Within PET-OMat-S (machine-learned potential), tetragonal WTeO6 (space group P4mm) (remark: doubtful) is found to have a G_VRH of 145.2 GPa, a Young's modulus (Voigt–Reuss–Hill average) of 350.5 GPa, an elastic stiffness coefficient c11 of 453.5 GPa, an elastic stiffness coefficient c12 of 196.1 GPa, an elastic stiffness coefficient c13 of -17.80 GPa and an elastic stiffness coefficient c33 of 568.3 GPa.
Within PET-OMat-S (machine-learned potential), orthorhombic Pt3Pd2RuSi3 (space group Amm2) is found to have a G_VRH of 64.84 GPa, a Young's modulus (Voigt–Reuss–Hill average) of 175.0 GPa, a ν_VRH of 0.350, an isotropic aggregate VP of 4.763 km/s, a transverse sound velocity vt of the polycrystalline aggregate of 2.290 km/s and a Debye temperature from elastic constants of 313.1 K.
orthorhombic WTa (space group Cmmm) was studied in EAM (force field), where its G_VRH equals 104.6 GPa, its Young's modulus (Voigt–Reuss–Hill average) equals 275.0 GPa, its ν_VRH equals 0.315, its isotropic aggregate VP equals 4.628 km/s, its transverse sound velocity vt of the polycrystalline aggregate equals 2.406 km/s and its Debye temperature from elastic constants equals 313.2 K.
Mn2Co (space group Fmmm) was studied in PET-OMat-S (machine-learned potential), where its G_VRH equals 57.92 GPa, its Young's modulus (Voigt–Reuss–Hill average) equals 157.4 GPa, its ν_VRH equals 0.359, its isotropic aggregate VP equals 5.638 km/s, its transverse sound velocity vt of the polycrystalline aggregate equals 2.643 km/s and its Debye temperature from elastic constants equals 395.1 K.
PdFeCoNi (space group Pmm2) was studied in MACE-MPA-0 (machine-learned potential), where its G_VRH equals 65.55 GPa, its Young's modulus (Voigt–Reuss–Hill average) equals 173.6 GPa, its ν_VRH equals 0.324, its isotropic aggregate VP equals 5.206 km/s, its transverse sound velocity vt of the polycrystalline aggregate equals 2.656 km/s and its Debye temperature from elastic constants equals 381.7 K.
Within AM05, cubic Mo3TaC4 (space group Pm-3m) is found to have a G_VRH of 195.6 GPa, a Young's modulus (Voigt–Reuss–Hill average) of 496.7 GPa, an elastic stiffness coefficient c12 of 162.1 GPa and an elastic stiffness coefficient c44 of 147.2 GPa.
Within PET-OMAD-S (machine-learned potential), tetragonal NbHfC2 (space group P4/mmm) is found to have a G_VRH of 160.0 GPa, a Young's modulus (Voigt–Reuss–Hill average) of 396.6 GPa, an elastic stiffness coefficient c11 of 460.4 GPa, an elastic stiffness coefficient c12 of 203.3 GPa, an elastic stiffness coefficient c13 of 95.73 GPa and an elastic stiffness coefficient c33 of 573.6 GPa.
monoclinic ordered Sc0.5Al0.25Ga0.25N (space group Pm) was studied in SevenNet-l3i5 (machine-learned potential), where its G_VRH equals 53.33 GPa, its Young's modulus (Voigt–Reuss–Hill average) equals 142.9 GPa, its ν_VRH equals 0.340, its isotropic aggregate VP equals 7.468 km/s, its transverse sound velocity vt of the polycrystalline aggregate equals 3.682 km/s and its Debye temperature from elastic constants equals 526.1 K.
Mn6InGaN2 (space group P4/mmm) was studied in MACE-MPA-0 (machine-learned potential), where its G_VRH equals 73.54 GPa, its Young's modulus (Voigt–Reuss–Hill average) equals 185.0 GPa, its elastic stiffness coefficient c11 equals 211.6 GPa, its elastic stiffness coefficient c12 equals 79.88 GPa, its elastic stiffness coefficient c13 equals 83.98 GPa and its elastic stiffness coefficient c33 equals 226.6 GPa.
antiperovskite Ca3PbO (space group Pm-3m) was studied in SevenNet-l3i5 (machine-learned potential), where its G_VRH equals 33.21 GPa, its Young's modulus (Voigt–Reuss–Hill average) equals 84.28 GPa, its elastic stiffness coefficient c11 equals 100.2 GPa, its elastic stiffness coefficient c12 equals 41.10 GPa, its elastic stiffness coefficient c44 equals 35.90 GPa and its ν_VRH equals 0.269.
Within PET-OMat-S (machine-learned potential), Al4PAs3 (space group Pmm2) is found to have a G_VRH of 41.06 GPa, a Young's modulus (Voigt–Reuss–Hill average) of 103.2 GPa, a ν_VRH of 0.257, a calculated Vickers hardness (empirical relation) of 6.200 GPa, an isotropic aggregate VP of 6.163 km/s and a transverse sound velocity vt of the polycrystalline aggregate of 3.524 km/s.
Within PBE, cubic AuScGe (space group F-43m) is found to have a G_VRH of 39.05 GPa, a Young's modulus (Voigt–Reuss–Hill average) of 103.2 GPa, an elastic stiffness coefficient c11 of 127.9 GPa, an elastic stiffness coefficient c12 of 80.43 GPa and an elastic stiffness coefficient c44 of 54.51 GPa.